DFT results

DFT (r2SCAN) run on BaPb3 (R-3m), -1.5% biaxial strain in the (0001) plane finished: (0001) out-of-plane strain = 0.861 %
DFT-PBE run on Ti2MnFe (P4/mmm), +2.25% isotropic strain within the (001) plane finished: lattice parameter a = 3.034 Å, c-axis lattice parameter = 5.874 Å, D_calc = 6.342 g cm⁻³, avg. NN distance r_NN = 2.599 Å, shortest bond length from Fe to its first coordination sphere = 2.600 Å, longest Fe–X distance (X = first-shell neighbor) = 2.600 Å